Computed values

Q: What does MEAM (force field) give for alpha-titanium (space group P6₃/mmc) (-1.6% [11̄00] uniaxial strain)?
A: The elastic strain energy is 1.753 meV atom⁻¹ and the uniaxial normal stress (compression negative) is -1.998 GPa.